With r²SCAN, we obtain for In<sub>6</sub>Sb<sub>2</sub>SeS<sub>3</sub> (Amm2, no. 38) a density of 6.133 g/cm³, a nearest-neighbor distance averaged over all atoms of 2.739 Å, a lattice parameter along the a axis of 5.910 Å, a unit-cell edge length b of 5.911 Å, a c-axis lattice parameter of 17.17 Å and an average distance d<sub>avg</sub> from Se to the 6 nearest atoms of 2.942 Å. Calculations on Pt2NiAl3 (R3m) (+0.5% biaxial strain in the (11-20) plane) with GGA-PBEsol yield a V/N of 16 Å^3/atom. With r²SCAN, we obtain for W<sub>6</sub>AlTa (P4/mmm, no. 123) a V/N of 16 Å^3/atom. Calculations on L10 MnIr (P4/mmm, no. 123) with vdW-DF-C09 yield an electronic density of states near the Fermi level (within about 0.4 eV) of 1.087 states/eV per atom and a highest spin moment of any atom of 2.539 μ_B. With r²SCAN, we obtain for Cd<sub>2</sub>SeS (P-4m2, no. 115) a density of 5.138 g/cm³, a nearest-neighbor distance averaged over all atoms of 2.582 Å, an average distance d<sub>avg</sub> from S to the 4 nearest atoms of 2.562 Å and an average distance d<sub>avg</sub> from Se to the 4 nearest atoms of 2.644 Å. With GGA-PBEsol, we obtain for InGaKCsCl<sub>6</sub> (R3, no. 146) a θ<sub>D</sub> from elastic constants of 151.3 K. Calculations on GaCuBa (P-6m2, no. 187) with WC yield an electronic density of states near the Fermi level (within about 0.2 eV) of 1.006 states/eV per atom and a mean Fermi speed of 3.473 10⁵ m/s. Calculations on Cd<sub>2</sub>GeSiAs<sub>4</sub> (I-4, no. 82) (at 3 GPa) with GGA-PBEsol yield a lowest q = 0 optical phonon frequency ν<sub>opt</sub> (minus sign if imaginary) of 35.50 1/cm. With GGA-PBEsol, we obtain for GaAl2N3 (I-4m2) (-2% biaxial strain in the (001) plane) an out-of-plane strain ε<sub>⊥</sub> for the (001) orientation of 2.153 %. With HSE, we obtain for Zn<sub>4</sub>Cu<sub>2</sub>Rh (I4/mmm, no. 139) an electronic density of states near the Fermi level (within about 0.2 eV) of 0.253 states/eV per atom. With r²SCAN, we obtain for PtTiZr (I4mm, no. 107) a bulk resistivity at room temperature of 26 μΩ cm. Calculations on Pd<sub>4</sub>YMg<sub>3</sub> (P4/mmm, no. 123) with GGA-PBEsol (remark: without LO-TO splitting) yield an ω<sub>max</sub>(Γ) of 305 1/cm. With GGA-PBEsol, we obtain for La2InFeO6 (R-3) (remark: not the ground state) an elastic stiffness c11 of 73.54 GPa, an elastic stiffness c12 of 325.7 GPa, an elastic stiffness c13 of 95.06 GPa, an elastic stiffness c33 of 226.6 GPa, an elastic stiffness c44 of -431.8 GPa and a highest spin moment of any atom of 3.879 μ_B. Calculations on Zn4SSeTe2 (R3m, rhombohedral) with GGA-PBEsol yield a lattice parameter along the a axis of 4.095 Å, a c-axis lattice parameter of 40.09 Å, a density of 5.373 g/cm³ and a nearest-neighbor distance averaged over all atoms of 2.456 Å. Measurements on unstrained SiO2 (quartz, P3121) find a refractive index of 1.55 (visible range). Measurements on unstrained SiO2 (α-quartz, P3121) find an exciton binding energy of 0.6 eV (single crystal, approximate, absorption edge minus first exciton peak). Calculations on β-cristobalite SiO<sub>2</sub> (I-42d, no. 122) (+2% uniaxial strain along [110], other dimensions held) with HSE06+BSE yield a binding energy of the lowest Q = 0 exciton of 1.316 eV and a refractive index at λ = 589 nm from the Bethe–Salpeter equation of 1.528. With B1WC, we obtain for HgAu<sub>2</sub>SiS<sub>3</sub>Se (Cm, no. 8) a calculated lowest direct band-gap energy E<sub>dir</sub> of 1.444 eV.